Ga₄Cu₃PtCa₂ (P4̄m2) by r²SCAN → shortest Cu–Ga bond length 2.43 Å, shortest Pt–Ga bond length 2.49 Å, shortest Ca–Cu bond length 3.13 Å
Sb3O6TeCl (Cm) by r²SCAN+rVV10 → shortest O–Te bond length 1.86 Å, shortest Sb–O bond length 1.92 Å, shortest O–Cl bond length 3.09 Å
Al₄Co₃Fe (P4/mmm) by r²SCAN → shortest Co–Al bond length 2.45 Å, shortest Fe–Al bond length 2.55 Å
CuPdRhFe (F4̄3m) by r²SCAN → shortest Fe–Pd bond length 2.58 Å, shortest Fe–Rh bond length 2.58 Å, shortest Rh–Cu bond length 2.58 Å
TaTe₅ (Cmcm) by r²SCAN+rVV10 → nearest-neighbour spacing d(Te–Te) 2.79 Å, shortest Ta–Te bond length 2.85 Å
Ca(OH)Br (C2/m) by r²SCAN+rVV10 → shortest O–H bond length 0.96 Å, shortest Ca–O bond length 2.30 Å, shortest H–Br bond length 2.74 Å
Zn₅Rh₆P (Immm) by r²SCAN → shortest Rh–P bond length 2.42 Å, shortest Rh–Zn bond length 2.52 Å
RhNiTa (P6₃/mmc) by r²SCAN → shortest Ta–Ni bond length 2.45 Å, nearest-neighbour spacing d(Rh–Rh) 2.65 Å
Zn₄Au₄Ag (I4/m) by r²SCAN → shortest Au–Zn bond length 2.64 Å, shortest Ag–Zn bond length 2.82 Å
Pu₃NaK₄O₈ (R3̄m) by r²SCAN → shortest Pu–O bond length 2.27 Å, shortest Na–O bond length 2.50 Å, shortest K–O bond length 2.68 Å
AuWNb₁₄ (Cmmm) by r²SCAN → nearest-neighbour spacing d(Nb–Nb) 2.78 Å, shortest Nb–W bond length 2.78 Å, shortest Nb–Au bond length 2.85 Å
LaAuS2 (Pbcm) by r²SCAN → shortest Au–S bond length 2.36 Å, shortest La–S bond length 2.94 Å
beta-NaVO3 (Pnma) by r²SCAN → shortest V–O bond length 1.63 Å, shortest Na–O bond length 2.32 Å
GaAu₂Cu₂ (C2/c) by r²SCAN → shortest Cu–Ga bond length 2.54 Å, shortest Au–Ga bond length 2.65 Å
Na2LiMgH5 (Cmc21) by r²SCAN → shortest Mg–H bond length 1.86 Å, shortest Li–H bond length 2.01 Å, shortest Na–H bond length 2.19 Å
VOF₃ (vanadium oxytrifluoride) (Cm) by r²SCAN+rVV10 → shortest V–O bond length 1.56 Å, shortest V–F bond length 1.73 Å
AgVTe4 (C2/m) by r²SCAN+rVV10 → shortest Ag–Te bond length 2.70 Å, shortest V–Te bond length 2.74 Å
U₃CdCs₄O₁₂ (Im3̄m) by r²SCAN → shortest U–O bond length 1.95 Å, shortest Cd–O bond length 2.44 Å, shortest Cs–O bond length 3.11 Å
PtCuCaO₄ (C2/c) by r²SCAN → shortest Cu–O bond length 1.93 Å, shortest Pt–O bond length 2.01 Å, shortest Ca–O bond length 2.24 Å
CrIn₂YS₆ (R3) by r²SCAN → shortest Cr–S bond length 2.41 Å, shortest In–S bond length 2.55 Å, shortest Y–S bond length 2.69 Å
MgCuO₂ (Cmmm) by r²SCAN → shortest Cu–O bond length 1.85 Å, shortest Mg–O bond length 2.01 Å
C₆H₉GdO₉ (P2₁) by r²SCAN+rVV10 → shortest H–O bond length 0.98 Å, shortest H–C bond length 1.09 Å, shortest C–O bond length 1.25 Å, shortest Gd–O bond length 2.37 Å
SnSc₄N₃ (P6₃/mmc) by r²SCAN → shortest Sc–N bond length 2.17 Å, shortest Sc–Sn bond length 3.08 Å
Pt₄Ir (R3̄m) by r²SCAN → shortest Ir–Pt bond length 2.72 Å, nearest-neighbour spacing d(Pt–Pt) 2.78 Å
Zn₂AgSr₄ (I4/mmm) by r²SCAN → shortest Sr–Ag bond length 3.38 Å, shortest Sr–Zn bond length 3.38 Å
Cs2Rb3KF6 (C2/m) by r²SCAN → shortest K–F bond length 2.75 Å, shortest Rb–F bond length 2.76 Å, shortest Cs–F bond length 2.90 Å
Zr₂Mg₂C (R3̄m) by r²SCAN → shortest Zr–C bond length 2.29 Å, nearest-neighbour spacing d(Mg–Mg) 3.23 Å
Pt₉NiNb₂ (P4/mmm) by r²SCAN → shortest Nb–Pt bond length 2.70 Å, nearest-neighbour spacing d(Pt–Pt) 2.77 Å, shortest Ni–Pt bond length 2.78 Å
InCu₅Sr (I4̄m2) by r²SCAN → nearest-neighbour spacing d(Cu–Cu) 2.45 Å, shortest Cu–In bond length 2.61 Å, shortest Sr–Cu bond length 2.96 Å
CaCuSi (P-6m2) by r²SCAN → shortest Cu–Si bond length 2.33 Å, shortest Ca–Si bond length 3.16 Å
Rh₄La₅ (Pnma) by r²SCAN → shortest La–Rh bond length 2.68 Å, nearest-neighbour spacing d(Rh–Rh) 2.76 Å
Ga₄Pt₃PdY₂ (P4̄m2) by r²SCAN → shortest Pt–Ga bond length 2.44 Å, shortest Pd–Ga bond length 2.51 Å, shortest Y–Pt bond length 3.13 Å